{"formula": "triclinic Pt2Pd8Sn", "sg": "P-1, no. 2", "case": "neutral Pt monovacancy, 33-site supercell", "xc": "r²SCAN", "density of states within about 0.4 eV of the Fermi level [states/eV per atom]": 1.112}
{"formula": "monoclinic SrCuInSe3(010)", "sg": "P2_1/m, no. 11", "case": "d_slab = 10.1 Å", "xc": "HISS+SOC", "calculated band gap [eV]": 2.3}
{"formula": "monoclinic H2FePO5", "sg": "C2/c, no. 15", "case": "substitutional Mn impurity at the Fe site, 1-in-4 replacement", "xc": "HSE", "remark": "not the ground state", "substitution energy [eV]": -0.7}
{"formula": "CaLaPdAu", "case": "thin film exposing the (110) face, approximately 10 Å thick, with Cu on the outermost Au sites", "xc": "r²SCAN", "density of states within about 0.2 eV of the Fermi level [states/eV per atom]": 0.751}
{"formula": "hexagonal Mn2Ge(10-10)", "sg": "P6_3/mmc, no. 194", "case": "d_slab = 10.7 Å", "xc": "HISS", "density of states within about 0.2 eV of the Fermi level [states/eV per atom]": 0.214, "spin polarisation near the Fermi level [%]": -25.15, "largest spin moment on one atom [μB]": 4.262}
{"formula": "orthorhombic CaMg2CdTeSe3", "sg": "Immm, no. 71", "xc": "r²SCAN", "volume [Å³/atom]": 24}
{"formula": "monoclinic ordered ZnSe0.2Te0.8", "sg": "Cm, no. 8", "xc": "HSE", "calculated smallest direct gap [eV]": 2.116}
{"formula": "trigonal BaSi2", "sg": "P-3m1", "xc": "MS-B86bl", "density of states within about 0.4 eV of the Fermi level [states/eV per atom]": 0.272}